DFT results

1. gas-phase reaction Zn(iPr)Cl → ZnHCl + propene: PBE0-D3(BJ) transition-state imaginary wavenumber (magnitude) 899 cm⁻¹, internuclear distance of the partially broken C-H bond in the activated complex 1.652 Å, internuclear distance of the partially broken Zn-C bond in the activated complex 2.061 Å, forming Zn-H bond length in the transition state 1.671 Å
2. gas-phase reaction SnMe3(nBu) → SnHMe3 + C4H8, C4H8: 1-butene: PBE0-D3(BJ) transition-state imaginary wavenumber (magnitude) 811 cm⁻¹, internuclear distance of the partially broken C-H bond in the activated complex 1.800 Å, internuclear distance of the partially broken Sn-C bond in the activated complex 2.483 Å, forming Sn-H bond length in the transition state 1.933 Å
3. gas-phase reaction AlEt2Cl → AlHEtCl + C2H4: PBE0-D3(BJ) transition-state imaginary wavenumber (magnitude) 640 cm⁻¹, internuclear distance of the partially broken C-H bond in the activated complex 1.746 Å, internuclear distance of the partially broken Al-C bond in the activated complex 2.122 Å, forming Al-H bond length in the transition state 1.662 Å
4. the gas-phase reaction W(NtBu)2(OiPr)2 → W(NtBu)2(OH)(OiPr) + propene: PBE0-D3(BJ) transition-state imaginary wavenumber (magnitude) 1466 cm⁻¹, internuclear distance of the partially broken C-H bond in the activated complex 1.262 Å, internuclear distance of the partially broken O-C bond in the activated complex 2.176 Å, forming O-H bond length in the transition state 1.444 Å
5. gas-phase reaction Ir(Me-amd)(CO)2 + NH3 → Ir(NH2)(CO)2 + HMe-amd, Me-amd: N,N'-dimethylacetamidinato: PBE0-D3(BJ) transition-state imaginary wavenumber (magnitude) 966 cm⁻¹, internuclear distance of the partially broken N-H bond in the activated complex 1.253 Å, internuclear distance of the partially broken Ir-N bond in the activated complex 3.292 Å, forming N-H bond length in the transition state 1.293 Å, forming Ir-N bond length in the transition state 2.091 Å
6. gas-phase reaction Se(OtBu)2 → Se(OH)(OtBu) + Me2C=CH2: PBE0-D3(BJ) transition-state imaginary wavenumber (magnitude) 1168 cm⁻¹, internuclear distance of the partially broken C-H bond in the activated complex 1.270 Å, internuclear distance of the partially broken O-C bond in the activated complex 2.239 Å, forming O-H bond length in the transition state 1.368 Å
7. gas-phase reaction InH3 → InH + H2: PBE0-D3(BJ) transition-state imaginary wavenumber (magnitude) 1323 cm⁻¹, shortest In-H distance in the transition state (breaking bond) 1.698 Å, longest In-H distance in the transition state (breaking bond) 2.001 Å, H···H separation in the TS geometry for the nascent bond 1.479 Å
8. gas-phase reaction SnCl3(NHEt) → SnHCl3 + HN=CHMe: PBE0-D3(BJ) transition-state imaginary wavenumber (magnitude) 835 cm⁻¹, internuclear distance of the partially broken C-H bond in the activated complex 1.764 Å, internuclear distance of the partially broken Sn-N bond in the activated complex 2.138 Å, forming Sn-H bond length in the transition state 1.890 Å
9. the gas-phase reaction AsH3 + HF → AsH2F + H2: PBE0-D3(BJ) transition-state imaginary wavenumber (magnitude) 1387 cm⁻¹, internuclear distance of the partially broken F-H bond in the activated complex 1.219 Å, internuclear distance of the partially broken As-H bond in the activated complex 1.898 Å, H···H separation in the TS geometry for the nascent bond 0.950 Å, forming As-F bond length in the transition state 2.102 Å
10. gas-phase reaction Rh(dmap)3 + NH3 → Rh(NH2)(dmap)2 + Hdmap, dmap: 1-dimethylamino-2-propoxo: PBE0-D3(BJ) transition-state imaginary wavenumber (magnitude) 612 cm⁻¹, internuclear distance of the partially broken N-H bond in the activated complex 1.432 Å, internuclear distance of the partially broken Rh-O bond in the activated complex 2.138 Å, forming O-H bond length in the transition state 1.109 Å, forming Rh-N bond length in the transition state 2.071 Å
11. gas-phase reaction Co(iPr-amd)2 + NH3 → Co(NH2)(iPr-amd) + HiPr-amd, iPr-amd: N,N'-diisopropylacetamidinato: PBE0-D3(BJ) transition-state imaginary wavenumber (magnitude) 1111 cm⁻¹, internuclear distance of the partially broken N-H bond in the activated complex 1.311 Å, internuclear distance of the partially broken Co-N bond in the activated complex 2.977 Å, forming N-H bond length in the transition state 1.270 Å, forming Co-N bond length in the transition state 1.979 Å
12. gas-phase reaction GeF4 + H2O → GeF3(OH) + HF: PBE0-D3(BJ) transition-state imaginary wavenumber (magnitude) 782 cm⁻¹, internuclear distance of the partially broken O-H bond in the activated complex 1.174 Å, internuclear distance of the partially broken Ge-F bond in the activated complex 1.990 Å, forming F-H bond length in the transition state 1.183 Å, forming Ge-O bond length in the transition state 1.867 Å
13. the gas-phase reaction CH3CHCCCH2 → CH3CCCCH + H2: PBE0-D3(BJ) ν$_{imag}$ of the transition state (magnitude) 1280 cm⁻¹, shortest C-H distance in the transition state (breaking bond) 1.542 Å, longest C-H distance in the transition state (breaking bond) 1.568 Å, H–H separation in the transition state for the incipient bond 0.965 Å
14. gas-phase reaction CoCp2 + NH3 → CoCp(NH2) + CpH: PBE0-D3(BJ) (remark: a ground state's spin is unsure) transition-state imaginary wavenumber (magnitude) 651 cm⁻¹, internuclear distance of the partially broken N-H bond in the activated complex 1.562 Å, internuclear distance of the partially broken Co-C bond in the activated complex 3.065 Å, forming C-H bond length in the transition state 1.219 Å, forming Co-N bond length in the transition state 1.894 Å
15. the gas-phase reaction BH2(NEtMe) → BH2(NHMe) + C2H4: PBE0-D3(BJ) transition-state imaginary wavenumber (magnitude) 2197 cm⁻¹, internuclear distance of the partially broken C-H bond in the activated complex 1.424 Å, internuclear distance of the partially broken N-C bond in the activated complex 1.994 Å, forming N-H bond length in the transition state 1.349 Å
16. gas-phase reaction InCl2(NEt2) → InHCl2 + EtN=CHMe: PBE0-D3(BJ) transition-state imaginary wavenumber (magnitude) 892 cm⁻¹, internuclear distance of the partially broken C-H bond in the activated complex 1.609 Å, internuclear distance of the partially broken In-N bond in the activated complex 2.178 Å, forming In-H bond length in the transition state 1.907 Å
17. gas-phase reaction GeH3Et → GeH2 + C2H6: PBE0-D3(BJ) transition-state imaginary wavenumber (magnitude) 1154 cm⁻¹, internuclear distance of the partially broken Ge-H bond in the activated complex 1.531 Å, internuclear distance of the partially broken Ge-C bond in the activated complex 2.333 Å, forming C-H bond length in the transition state 1.672 Å
18. gas-phase reaction In(OiPr) → In(OH) + propene: PBE0-D3(BJ) transition-state imaginary wavenumber (magnitude) 1409 cm⁻¹, internuclear distance of the partially broken C-H bond in the activated complex 1.603 Å, internuclear distance of the partially broken O-C bond in the activated complex 1.634 Å, forming O-H bond length in the transition state 1.112 Å
19. gas-phase reaction In(nPr)3 → InH(nPr)2 + propene: PBE0-D3(BJ) transition-state imaginary wavenumber (magnitude) 835 cm⁻¹, internuclear distance of the partially broken C-H bond in the activated complex 1.686 Å, internuclear distance of the partially broken In-C bond in the activated complex 2.383 Å, forming In-H bond length in the transition state 1.876 Å
20. gas-phase reaction SeHBr → Se + HBr: PBE0-D3(BJ) transition-state imaginary wavenumber (magnitude) 142 cm⁻¹, internuclear distance of the partially broken Se-H bond in the activated complex 2.073 Å, internuclear distance of the partially broken Se-Br bond in the activated complex 3.007 Å, forming Br-H bond length in the transition state 1.478 Å
21. gas-phase reaction ZrCl3(OiPr) → ZrCl3(OH) + propene: PBE0-D3(BJ) transition-state imaginary wavenumber (magnitude) 969 cm⁻¹, internuclear distance of the partially broken C-H bond in the activated complex 1.201 Å, internuclear distance of the partially broken O-C bond in the activated complex 2.325 Å, forming O-H bond length in the transition state 1.593 Å
22. gas-phase reaction GaEt3 → GaHEt2 + C2H4: PBE0-D3(BJ) transition-state imaginary wavenumber (magnitude) 720 cm⁻¹, internuclear distance of the partially broken C-H bond in the activated complex 1.704 Å, internuclear distance of the partially broken Ga-C bond in the activated complex 2.174 Å, forming Ga-H bond length in the transition state 1.677 Å
23. the gas-phase reaction RuBr3 + NH3 → RuBr2(NH2) + HBr: PBE0-D3(BJ) transition-state imaginary wavenumber (magnitude) 152 cm⁻¹, internuclear distance of the partially broken N-H bond in the activated complex 2.072 Å, internuclear distance of the partially broken Ru-Br bond in the activated complex 2.921 Å, forming Br-H bond length in the transition state 1.446 Å, forming Ru-N bond length in the transition state 1.921 Å
24. gas-phase reaction MgMe2 + H2O → MgMe(OH) + CH4: PBE0-D3(BJ) transition-state imaginary wavenumber (magnitude) 914 cm⁻¹, internuclear distance of the partially broken O-H bond in the activated complex 1.143 Å, internuclear distance of the partially broken Mg-C bond in the activated complex 2.234 Å, forming C-H bond length in the transition state 1.541 Å, forming Mg-O bond length in the transition state 1.971 Å
25. the gas-phase reaction Mo(NtBu)2(NMe2)2 + H2 → Mo(NtBu)2H(NMe2) + HNMe2: PBE0-D3(BJ) transition-state imaginary wavenumber (magnitude) 1164 cm⁻¹, internuclear distance of the partially broken H-H bond in the activated complex 0.988 Å, internuclear distance of the partially broken Mo-N bond in the activated complex 2.152 Å, forming N-H bond length in the transition state 1.345 Å, forming Mo-H bond length in the transition state 2.135 Å
26. gas-phase reaction InMe2(NHiPr) → InMe2(NH2) + propene: PBE0-D3(BJ) transition-state imaginary wavenumber (magnitude) 1319 cm⁻¹, internuclear distance of the partially broken C-H bond in the activated complex 1.644 Å, internuclear distance of the partially broken N-C bond in the activated complex 1.545 Å, forming N-H bond length in the transition state 1.180 Å
27. gas-phase reaction Al(CH3CH(CH2)CH3)2(acac) → Al(CH3CH(CH2)CH3)(acac)(CH3) + CH3CHCH2, acac: acetylacetonate: PBE0-D3(BJ) ν$_{imag}$ of the transition state (magnitude) 384 cm⁻¹, carbon–carbon distance in the transition structure (bond being broken) 2.262 Å, aluminum-carbon distance in the activated complex (bond being broken) 2.084 Å, Al-C bond length in the transition state (forming bond) 2.191 Å
28. gas-phase reaction V(OMe)4 + H2O → V(OH)(OMe)3 + MeOH: PBE0-D3(BJ) transition-state imaginary wavenumber (magnitude) 923 cm⁻¹, internuclear distance of the partially broken O-H bond in the activated complex 1.230 Å, internuclear distance of the partially broken V-O bond in the activated complex 1.986 Å, forming O-H bond length in the transition state 1.172 Å, forming V-O bond length in the transition state 2.040 Å
29. the gas-phase reaction SiH3Et → SiH2 + C2H6: PBE0-D3(BJ) transition-state imaginary wavenumber (magnitude) 1194 cm⁻¹, internuclear distance of the partially broken Si-H bond in the activated complex 1.501 Å, internuclear distance of the partially broken Si-C bond in the activated complex 2.265 Å, forming C-H bond length in the transition state 1.554 Å
30. gas-phase reaction Ru(allyl)2(cod) + NH3 → Ru(allyl)(NH2)(cod) + propene, cod: 1,5-cyclooctadiene: PBE0-D3(BJ) transition-state imaginary wavenumber (magnitude) 1252 cm⁻¹, internuclear distance of the partially broken N-H bond in the activated complex 1.406 Å, internuclear distance of the partially broken Ru-C bond in the activated complex 2.529 Å, forming C-H bond length in the transition state 1.315 Å, forming Ru-N bond length in the transition state 2.090 Å
31. gas-phase reaction SiI3OCH(CH2N(CH3)2)(CH3) → CH3N(CH3)CH2CHCH2 + SiI3OH: PBE0-D3(BJ) ν$_{imag}$ of the transition state (magnitude) 876 cm⁻¹, carbon-hydrogen distance in the activated complex (bond being broken) 1.204 Å, carbon-oxygen distance in the activated complex (bond being broken) 2.318 Å, O-H bond length in the transition state (forming bond) 1.555 Å
32. gas-phase reaction RhCp(C2H4)2 + NH3 → Rh(NH2)(C2H4)2 + CpH: PBE0-D3(BJ) transition-state imaginary wavenumber (magnitude) 512 cm⁻¹, internuclear distance of the partially broken N-H bond in the activated complex 1.661 Å, internuclear distance of the partially broken Rh-C bond in the activated complex 3.327 Å, forming C-H bond length in the transition state 1.195 Å, forming Rh-N bond length in the transition state 2.026 Å